{"compound": "MgTl2SiSe4", "space_group": "No. 121", "system": "(100) surface, 4.0 Å slab", "method": "LAK", "theoretical smallest direct gap [eV]": 1.402}
{"compound": "Hg2Zn3Se3Te2", "space_group": "R3m", "system": "(11-20) surface, 4.2 Å film", "method": "HSE", "theoretical smallest direct gap [eV]": 2.583}
{"compound": "SnF3", "space_group": "No. 225", "system": "(001) surface, 13.0 Å slab", "method": "LDA", "theoretical smallest direct gap [eV]": 3.299}
{"compound": "LaCO", "space_group": "No. 12", "system": "(010) surface, 7.9 Å slab", "method": "GGA-PBEsol", "theoretical smallest direct gap [eV]": 2.858}
{"compound": "SrTa2O6 (strontium metatantalate)", "space_group": "No. 162", "system": "(11-20) surface, 5.3 Å slab", "method": "HSE", "theoretical smallest direct gap [eV]": 6.069, "experiment": "bulk SrTa2O6 (orthorhombic, Pnma): band gap = 4.4 eV"}
{"compound": "C3NH5Br", "space_group": "No. 2", "system": "2D sheet, 2 layers thick", "method": "HISS", "theoretical smallest direct gap [eV]": 5.417, "hole mass (harmonic mean over directions) [m_e]": 5.563}
{"compound": "GaSF", "space_group": "R3m", "system": "sheet, 2 layers", "method": "TASK", "theoretical smallest direct gap [eV]": 1.621}
{"compound": "TlCu3S2", "space_group": "No. 12", "system": "(100) surface, 13.3 Å slab", "method": "HSE", "theoretical smallest direct gap [eV]": 1.212}